BEEF-vdW, on RPBE's structures run on SrNbO3 [Pnma], (010) surface finished: CO adsorption energy (BEEF-vdW) = -1.30 eV
NEVPT2 run on Cd4ZnTe5 [I-4] finished: Co²⁺ ⁴A_2 → ⁴T_1(F) transition energy = 0.618 eV, energy of the ⁴T_1(⁴P) absorption band of Co²⁺ = 2.21 eV